α-AlF3(01-12) at its sixfold site, ligand transfer F* + HCl → Cl* + HF, which hands Cl to a top Al atom (originally bonded to 6 F), 1.92 nm² cell; rev-vdW-DF2//r2SCAN+rVV10 (remark: not checked against measurements); energy of the deepest well located, relative to the separated reactants -1.09 eV; reaction energy from the deepest bound state found to the separated products 1.43 eV
HfF4 (100) surface, ligand transfer F* + AlCl3 → Cl* + AlFCl2, which hands Cl to a top Hf atom (originally bonded to 6 F), surface area of 1.52 nm² per cell; ωB97M-V//r2SCAN+rVV10 (remark: not checked against measurements); energy of the deepest well located, relative to the separated reactants -2.18 eV; reaction energy from the deepest bound state found to the separated products 2.18 eV
ScF3(100) slab at its fivefold-coordinated site, ligand transfer F* + HBr → Br* + HF, which hands Br to a top Sc atom (originally bonded to 5 F), surface area of 1.62 nm² per cell; RPBE//r2SCAN+rVV10 (remark: not checked against measurements); energy of the deepest well located, relative to the separated reactants -0.51 eV; reaction energy from the deepest bound state found to the separated products 0.80 eV
β-ZrF4(100) slab, ligand transfer F* + Ga(NMe2)3 → NMe2* + GaF(NMe2)2, which hands NMe2 to a top Zr atom (originally bonded to 6 F), surface area of 1.54 nm² per cell; HSE06-D3(BJ)//r2SCAN+rVV10 (remark: not checked against measurements); energy of the deepest well located, relative to the separated reactants -2.28 eV; reaction energy from the deepest bound state found to the separated products 2.16 eV
fluorinated m-HfO2(-111) with 18.3 F/nm², ligand transfer F* + AlCl2(CH3) → Cl* + AlFCl(CH3), which hands Cl to a top Hf atom (originally bonded to 5 F and 3 O), surface area of 1.31 nm² per cell; HSE06-D3(BJ)//r2SCAN+rVV10 (remark: not checked against measurements; the starting site has a lower form; the surface is metastable, as it has a lower form); energy of the deepest well located, relative to the separated reactants -1.79 eV